DFT results

crystal; space group; case; method; remark; result; experiment
SnF₃; Fm3̄m; Si atom occupying a Sn lattice site (site 2 of 2), 1 out of 8; mBEEF; doubtful: it includes the strain energy of another functional's geometry; substitution energy 1.29 eV; -
HfO₂(100) surface; Pmn2₁; 3.4 Å thick; MS1; -; CBM depth below vacuum 2.82 eV; HfO2 (phase not stated): electron affinity = 2.5 eV
GeS; P3m1; atomically thin sheet, 3 layers thick; LDA; -; energy of cleavage 0.31 J/m2; -
Cd2HgZn3Se6; P3m1; neutral H interstitial, 36-atom cell; r²SCAN; -; largest displacement magnitude among host-lattice atoms 0.508 Å; -
TiAu₂Al; -; slab model of the (110) surface, roughly 9 Å in thickness, outermost Al sites occupied by In; PBEsol+DMFT; -; "largest lasting magnetic moment of any d shell in the paramagnetic regime 0.560 Bohr magnetons; largest instantaneous d-electron local moment 1.721 Bohr magnetons; mass enhancement m*/m 1.401"; -
BaIrGe(001) surface; P2₁3; 10.1 Å thick; r2SCAN+D3(BJ)-ATM; -; density of states within about 0.2 eV of the Fermi energy 0.413 states/eV per atom; -
RuCuZn₂; P4/mmm; neutral Ru monovacancy, 32-atom simulation cell, with respect to the elemental phases; r²SCAN; -; E_form 0.82 eV; -
CoNiCu3; I4mm; (110) surface, 3.5 Å film; r2SCAN+rVV10; -; electron work function 4.81 eV; -
CrPd₂O₆; C2/m; atomically thin sheet, 1 layer thick; HSE06; -; magnetic moment 0.22 Bohr magnetons per atom; -
GeBi2Te4; Cm; -; rev-vdW-DF2; -; "lattice constant a 7.486 Å; b-axis lattice constant 4.319 Å; length of lattice vector c 14.60 Å; density 7.147 g/cc; mean nearest-neighbor separation 3.034 Å; average distance from Bi to its 6 nearest neighbors 3.163 Å"; GeBi2Te4 (trigonal, R-3m): density = 7.512 g/cm³ (calculated from X-ray cell)
Rb₃Na₂AuSb₂(112̄0) surface; R3̄m; 11.5 Å thick; HISS; -; CBM depth below vacuum 1.94 eV; -
rhombohedral BaTiO₃; -; H atom occupying an O lattice site, 1 out of 21; r²SCAN; -; substitution energy 4.37 eV; -